Calculated properties

Compound; Symmetry; Method; Result
ZrRaS3; #221; r2SCAN+rVV10; E_f -2.13 eV atom⁻¹
LaCd2SbO6; R3; r2SCAN, averaged at 300 K; avg. m_h* 3.11 m0
NaSCN; Pmn21; HSE06; computed smallest direct band-gap energy E_g,dir 5.48 eV
AcScO3; R-3c; r2SCAN; "high-frequency relative permittivity 4.54; lowest optical phonon frequency at Γ -51 1/cm; top of the phonon spectrum at Γ with the LO–TO correction applied 699 1/cm"
InPt2Sr2; #15; r2SCAN, for the best-conducting or the mean polarisation; lowest plasmon resonance energy (max-conductivity or avg. polarization) 10.44 eV
beta-BiKP2Se6; -; at 0 K, r2SCAN+rVV10; "maximum r_ij^S 27.13 pm/V; clamped (n³r)_max 627.6 pm/V; maximum ratio of clamped n³r to the dielectric constant in the field direction 22.33 pm/V"
WLiNaO4; #9; r2SCAN; magnetic moment 0.00 Bohr magnetons per atom
Th3Si2; #127; PBEsol, quasi-harmonic to first order; "average linear thermal expansion coefficient at 300 K (PBEsol) 7.4 ppm/K; linear thermal expansivity α averaged from 300 K to 1000 K using the PBEsol functional 8.0 ppm/K; thermodynamic Gruneisen parameter γ_th from PBEsol at T = 300 K 1.34"
Ba3Si2O4Te3; #160; r2SCAN; E_f -2.42 eV atom⁻¹
CuPdSrAs2; #119; r2SCAN; volume per atom 19.3 Å³/atom
Au4La; #139; r2SCAN+rVV10; "mass density 14.43 g/cc; DOS(E_F) 0.30 per eV per atom"
K2Mo2O7; P-1; r2SCAN with independent particles and HSE06's gap; "ion-clamped dielectric constant within the independent-particle approximation (IPA) 3.69; Abbe's number 26.6; spread of the absorption onset energy E_onset between polarisations 0.15 eV; α(589 nm) 0.00 per μm"
Zn3BeMg2; #166; r2SCAN; magnetic moment 0.00 Bohr magnetons per atom
InMgAgI6; #146; optB86b-vdW; magnetic moment 0.00 Bohr magnetons per atom
K2CaSnTe4; I-42m; the Wannier-Mott model (on r2SCAN's masses and permittivity); "effective Bohr radius of the Mott-Wannier exciton 11.7 angstrom; E_b (Wannier-Mott) 0.100 eV"
ThAsSe; #129; PBEsol; volume per atom 23.4 Å³/atom